Simulation summary

| Crystal | Symmetry | Method | Refractive index | Birefringence |
|---|---|---|---|---|
| orthorhombic Ta₂O₄ICl | Amm2 | r2SCAN, of the electrons alone | 2.297 | 0.386 |
| tetragonal Ca₂ZnN₂ | I4/mmm | r2SCAN, of the electrons alone, at long wavelengths | 2.394 | 0.401 |
| alpha-CdSO₄ | - | r2SCAN, of the electrons alone, at long wavelengths | 1.720 | 0.013 |
| rhombohedral Ag₃YCl₆ | R-3 | r2SCAN, of the electrons alone | 1.877 | 0.083 |
| monoclinic Sr₂HgMoO₆ | C2/m | r2SCAN, of the electrons alone, at long wavelengths | 2.360 | 0.080 |
| orthorhombic Pr₂ScRhO₆ | Pmc2₁ | r2SCAN, of the electrons alone, at long wavelengths | 2.554 | 0.336 |
| monoclinic Na₂BeF₄ | P2₁/c | r2SCAN, of the electrons alone, at long wavelengths | 1.324 | 0.003 |
| triclinic LiBe₃AlS₅ | P1 | r2SCAN, of the electrons alone | 2.153 | 0.013 |